Computed values

α-BeO, interstitial chlorine atom by DD-RSH-CAM (remark: the guest may have taken a host atom's site) → nearest-neighbor Cl-Be distance (charge state +1) 1.97 Å, nearest-neighbor Cl-Be distance (charge state -1) 1.90 Å